Computed values

At the PBE+U level, Gd₂Pd₇P₄ (Pmn2₁) shows a lattice parameter a of 4.008 Å, a b-axis length of 9.870 Å and a length of lattice vector c of 11.07 Å. At the PBEsol level, a freestanding sheet of NiFePBr (-1.6% uniaxial strain in its plane, at right angles to a shortest lattice vector) shows a lattice parameter a of 3.485 Å, a b-axis length of 3.650 Å, a ⟨d_NN⟩ of 2.191 Å, a thickness d from the bottommost to the topmost atom of 2.807 Å, a distance from iron to the closest atom in its first coordination shell of 2.165 Å and a longest Fe bond length in the first coordination shell of 2.533 Å. According to PBE, BaNi₄In₁₂ (Im3̄) has a lattice parameter a of 9.682 Å. According to PBEsol, Mg₂CdZn₃O₆ (P3m1) (-1.2% biaxial strain in the (11-20) plane) has a lattice parameter a of 3.031 Å, a length of lattice vector c of 14.85 Å, a density of 6.297 g/cm³, a ⟨d_NN⟩ of 2.115 Å, a distance from magnesium to the closest atom in its first coordination shell of 2.083 Å and a longest Mg bond length in the first coordination shell of 2.120 Å.